DFT results

Q: What does EAM (force field) give for Bh CoPt (P-6m2)?
A: The elastic stiffness c44 is 58.23 GPa.

Task: estimate the PBEsol result for MAX-phase Nb2CGe.
Answer: average volume per atom 14.0 Å^3/atom

Q: What does PBE give for ordered AlSb0.75As0.25 (Amm2, no. 38)?
A: The average volume per atom is 28.5 Å^3/atom.

Q: What does PBE give for CuBiTe2 (R3m, no. 160)?
A: The lattice parameter a is 4.467 Å, the c is 23.32 Å, the density is 6.522 g/cm3, the average nearest-neighbour interatomic distance is 2.743 Å, the minimum distance from Cu to its nearest neighbors is 2.596 Å and the longest Cu–neighbour distance in the first coordination sphere is 2.718 Å.